First-principles data

Q: What does a collision-limit estimate on ωB97M(2)//PBE0-D3(BJ) give for the gas-phase reaction [Ga(OEt)3]2 → 2 Ga(OEt)3 (remark: not checked against measurements)?
A: The log10 of an upper bound on the high-pressure rate constant in s⁻¹ at 200 °C is -3.1, the log10 of an upper bound on the high-pressure rate constant in s⁻¹ at 300 °C is 0.8 and the log10 of an upper bound on the high-pressure rate constant in s⁻¹ at 400 °C is 3.6.